DFT-PBE gives bcc indium an a-axis lattice constant of 3.818 angstrom.

DFT-PBE predicts that ordered GaSb0.125As0.875 (space group Fmm2) (two solute atoms near each other) has a binding energy Eb of the defect pair (negative for attraction) of -0.038 eV.

DFT-PBEsol gives Ru3AlSc4 (space group Im-3m) a computed VBM–CBM gap of 0.0 eV.

EAM (force field) gives Ni2PtFe (space group Pmmm) a cell volume per atom of 12 Å³ per atom.

DFT-PBE predicts that Fe_Co in PtCoSi2 (space group Pmc21) (on 1 of 8 sublattice sites) has an a-axis lattice constant of 3.369 angstrom, a b-axis length of 5.999 angstrom, a lattice constant c of 5.333 angstrom, a ⟨d⟩ from the doped site to its 10 NNs of 2.525 angstrom and a per-atom volume change ΔV/V0 of -0.029 %.

DFT-PBE predicts that Si substituting for P in In2AlPAs2 (space group Cm) (16.7% Si) has an a-axis lattice constant of 13.92 angstrom, a b-axis length of 4.198 angstrom, a lattice constant c of 5.987 angstrom, a ⟨d⟩ from the doped site to its 4 NNs of 2.537 angstrom and a per-atom volume change ΔV/V0 of 0.514 %.

DFT-PBE predicts that a (11-20) slab of diniobium carbide (Nb2C) (space group P-3m1) (4.7-Å-thick slab) has an E_vac − EF of 3.4 eV.

DFT-PBEsol predicts that a (1 1 1) slab of gamma′-Ni3Ti (4.1-Å-thick slab) has an E_vac − EF of 4.8 eV.

DFT-PBE gives IrRu (space group R-3m) an electronic density of states near the Fermi level (within about 0.2 eV) of 0.934 states/eV per atom and an average Fermi velocity of 6.783 10⁵ m/s.

rSCAN gives B1 potassium fluoride (remark: doubtful) a harmonic mean of the directional hole effective masses of 2.980 m_e.

DFT-PBEsol predicts that WNbC (space group P3m1) has an a-axis lattice constant of 3.078 angstrom, a lattice constant c of 4.754 angstrom, a volumetric mass density of 12.29 g/cm^3, an average nearest-neighbor distance ⟨dNN⟩ of 2.133 angstrom and a minimum nearest-neighbour distance of 2.116 angstrom.

MACE-MPA-0+D3(BJ) (machine-learned potential) predicts that CaSrLi8B4O12 (space group P2/m) has a polycrystalline shear wave velocity of 3.589 km s⁻¹ and a Debye temperature derived from elastic moduli of 549.6 K.

PBE+D3(BJ) predicts that a 2D form of tantalum disulfide (TaS2) (space group R-3m) (1-layer slab) has a cleavage energy Ecl of 0.5 J/m2.

DFT-PBE predicts that Fe_Mn in manganese(II) sulfide (MnS) (space group R-3m) (on 1 of 14 sublattice sites) has a substitution energy of 0.9 eV.

DFT-r2SCAN gives a film, in (010) orientation, of indium(I) iodide (InI) (thickness ≈ 12 Å, Na substituted for the outermost In) a conduction band minimum below the vacuum level of 2.5 eV.

vdW-DF2 predicts that a 2D form of MoW2S3Se3 (space group Cm) (1-layer slab) (remark: doubtful) has an ionization potential (IP) of 5.8 eV.